Simulation summary

1. Mo3TaSe7Te in P1, substitutional P impurity at the Se site (site 1 of 7), 1 in every 14 substituted: r²SCAN+D3(BJ)-ATM+SOC (remark: doubtful: it includes the strain energy of another functional's geometry) ΔE_sub 1.27 eV
2. PdRu3Ti8 in P4/mmm, neutral Ti-on-Ru antisite defect (site 1 of 2), supercell size: 48 atoms: r²SCAN average outward displacement of the defect's nearest neighbors 0.057 angstrom, maximum atomic displacement in the host lattice 0.059 angstrom
3. Ag3VSSe3 in R3m, Cl substituting for S, 1 in 4: r²SCAN ΔE_sub -0.15 eV
4. PdRb2P2 in Cmcm, (100) facet, 9.7 Å thick film: r²SCAN electron work function 2.41 eV